DFT results

Formula; System; Theory; Remark; Distance between the projectile and the nearest Si atom [Å]; Instantaneous penetration depth of the projectile from the topmost host atom (negative above it) [Å]; Projectile kinetic energy [eV]
bare α-quartz SiO2(0001), closed by siloxane bridges; one impact of a neutral 25 eV H atom, incident along the normal, aimed at a point 0.1 Å from the highest Si atom, on a line that passes 1.57 Å from O at the top and 1.51 Å from O 0.1 Å below the top, slab at 0 K, at the moment of the greatest force on the projectile; r2SCAN molecular dynamics; "the pseudopotentials make the closest collision's repulsion too low; one trajectory, not a mean"; 0.71; -0.06; 0.56